{"compound": "Ru2VGa", "space_group": "Fm-3m", "method": "GGA-PBEsol", "ratio of the largest to the smallest principal resistivity": 1.00, "phonon-limited resistivity along the most conductive direction at 300 K [μΩ-cm]": 23.13, "ρ(300 K) for 8 nm × 8 nm wire [μΩ-cm]": 54.8, "Drude relaxation time at 300 K [fs]": 28.4, "DFT-PBEsol intraband plasma frequency [eV]": 2.73, "phonon contribution to the electrical resistivity at 77 K (Ziman formula) [μΩ-cm]": 2.81}
{"compound": "SrCu2Ga", "space_group": "R-3m", "method": "GGA-PBEsol", "ratio of the largest to the smallest principal resistivity": 6.63, "phonon-limited resistivity along the most conductive direction at 300 K [μΩ-cm]": 9.80, "ρ(300 K) for 8 nm × 8 nm wire [μΩ-cm]": 16.5, "Drude relaxation time at 300 K [fs]": 10.6, "DFT-PBEsol intraband plasma frequency [eV]": 5.82, "phonon contribution to the electrical resistivity at 77 K (Ziman formula) [μΩ-cm]": 2.80}
{"compound": "Hf2CAs", "space_group": "P63/mmc", "method": "GGA-PBEsol", "ratio of the largest to the smallest principal resistivity": 1.58, "phonon-limited resistivity along the most conductive direction at 300 K [μΩ-cm]": 33.67, "ρ(300 K) for 8 nm × 8 nm wire [μΩ-cm]": 46.4, "Drude relaxation time at 300 K [fs]": 6.6, "DFT-PBEsol intraband plasma frequency [eV]": 4.39, "phonon contribution to the electrical resistivity at 77 K (Ziman formula) [μΩ-cm]": 5.10}
{"compound": "LaZn5", "space_group": "P6/mmm", "method": "GGA-PBEsol", "ratio of the largest to the smallest principal resistivity": 1.66, "phonon-limited resistivity along the most conductive direction at 300 K [μΩ-cm]": 22.22, "ρ(300 K) for 8 nm × 8 nm wire [μΩ-cm]": 33.0}
{"compound": "SrAg2", "space_group": "Imma", "method": "GGA-PBEsol", "ratio of the largest to the smallest principal resistivity": 1.57, "phonon-limited resistivity along the most conductive direction at 300 K [μΩ-cm]": 7.57, "ρ(300 K) for 8 nm × 8 nm wire [μΩ-cm]": 21.9, "Drude relaxation time at 300 K [fs]": 25.4, "DFT-PBEsol intraband plasma frequency [eV]": 4.53, "phonon contribution to the electrical resistivity at 77 K (Ziman formula) [μΩ-cm]": 1.97}
{"compound": "Th2Au", "space_group": "I4/mcm", "method": "GGA-PBEsol", "ratio of the largest to the smallest principal resistivity": 1.51, "phonon-limited resistivity along the most conductive direction at 300 K [μΩ-cm]": 43.34, "ρ(300 K) for 8 nm × 8 nm wire [μΩ-cm]": 52.3, "Drude relaxation time at 300 K [fs]": 5.2, "DFT-PBEsol intraband plasma frequency [eV]": 4.08, "phonon contribution to the electrical resistivity at 77 K (Ziman formula) [μΩ-cm]": 12.71}
{"compound": "NaScCu2P2", "space_group": "P-3m1", "method": "GGA-PBEsol", "ratio of the largest to the smallest principal resistivity": 3.12, "phonon-limited resistivity along the most conductive direction at 300 K [μΩ-cm]": 22.17, "ρ(300 K) for 8 nm × 8 nm wire [μΩ-cm]": 51.7, "Drude relaxation time at 300 K [fs]": 23.7, "DFT-PBEsol intraband plasma frequency [eV]": 2.68, "phonon contribution to the electrical resistivity at 77 K (Ziman formula) [μΩ-cm]": 3.65}
{"compound": "LuCo2Ge2", "space_group": "I4/mmm", "method": "GGA-PBEsol", "ratio of the largest to the smallest principal resistivity": 2.07, "phonon-limited resistivity along the most conductive direction at 300 K [μΩ-cm]": 11.43, "ρ(300 K) for 8 nm × 8 nm wire [μΩ-cm]": 20.8}
{"compound": "MnP-type WP", "method": "GGA-PBEsol", "ratio of the largest to the smallest principal resistivity": 2.29, "phonon-limited resistivity along the most conductive direction at 300 K [μΩ-cm]": 25.33, "ρ(300 K) for 8 nm × 8 nm wire [μΩ-cm]": 37.1}
{"compound": "SrPd2Si2", "space_group": "I4/mmm", "method": "GGA-PBEsol", "ratio of the largest to the smallest principal resistivity": 1.37, "phonon-limited resistivity along the most conductive direction at 300 K [μΩ-cm]": 18.13, "ρ(300 K) for 8 nm × 8 nm wire [μΩ-cm]": 28.0, "Drude relaxation time at 300 K [fs]": 7.8, "DFT-PBEsol intraband plasma frequency [eV]": 5.31, "phonon contribution to the electrical resistivity at 77 K (Ziman formula) [μΩ-cm]": 3.78}
{"compound": "Ta2ReRu", "space_group": "Fm-3m", "method": "GGA-PBEsol", "ratio of the largest to the smallest principal resistivity": 1.00, "phonon-limited resistivity along the most conductive direction at 300 K [μΩ-cm]": 29.32, "ρ(300 K) for 8 nm × 8 nm wire [μΩ-cm]": 42.1, "Drude relaxation time at 300 K [fs]": 5.7, "DFT-PBEsol intraband plasma frequency [eV]": 5.39, "phonon contribution to the electrical resistivity at 77 K (Ziman formula) [μΩ-cm]": 4.88}
{"compound": "Ag3O", "space_group": "P-31m", "method": "GGA-PBEsol", "ratio of the largest to the smallest principal resistivity": 1.73, "phonon-limited resistivity along the most conductive direction at 300 K [μΩ-cm]": 26.45, "ρ(300 K) for 8 nm × 8 nm wire [μΩ-cm]": 62.5}
{"compound": "CsCl-type PdAl", "method": "GGA-PBEsol", "ratio of the largest to the smallest principal resistivity": 1.00, "phonon-limited resistivity along the most conductive direction at 300 K [μΩ-cm]": 7.93, "ρ(300 K) for 8 nm × 8 nm wire [μΩ-cm]": 19.3, "Drude relaxation time at 300 K [fs]": 9.4, "DFT-PBEsol intraband plasma frequency [eV]": 8.11, "phonon contribution to the electrical resistivity at 77 K (Ziman formula) [μΩ-cm]": 1.50}
{"compound": "Ba2Sb", "space_group": "I4/mmm", "method": "GGA-PBEsol", "ratio of the largest to the smallest principal resistivity": 14.61, "phonon-limited resistivity along the most conductive direction at 300 K [μΩ-cm]": 96.81, "ρ(300 K) for 8 nm × 8 nm wire [μΩ-cm]": 120.5, "Drude relaxation time at 300 K [fs]": 6.7, "DFT-PBEsol intraband plasma frequency [eV]": 2.28, "phonon contribution to the electrical resistivity at 77 K (Ziman formula) [μΩ-cm]": 33.03}
{"compound": "CuS2", "space_group": "Pa-3", "method": "GGA-PBEsol", "ratio of the largest to the smallest principal resistivity": 1.00, "phonon-limited resistivity along the most conductive direction at 300 K [μΩ-cm]": 31.67, "ρ(300 K) for 8 nm × 8 nm wire [μΩ-cm]": 41.6, "phonon-limited resistivity–density product at 300 K [μΩ cm g/cm³]": 138.7}
{"compound": "NaBi", "space_group": "P4/mmm", "method": "GGA-PBEsol", "ratio of the largest to the smallest principal resistivity": 2.75, "phonon-limited resistivity along the most conductive direction at 300 K [μΩ-cm]": 18.60, "ρ(300 K) for 8 nm × 8 nm wire [μΩ-cm]": 24.9, "Drude relaxation time at 300 K [fs]": 3.9, "DFT-PBEsol intraband plasma frequency [eV]": 7.28, "phonon contribution to the electrical resistivity at 77 K (Ziman formula) [μΩ-cm]": 5.77}